Task: estimate the r2SCAN+D3(BJ)-ATM result for sodium hydride (space group Fm$\bar{3}$m).
Answer: static permittivity 8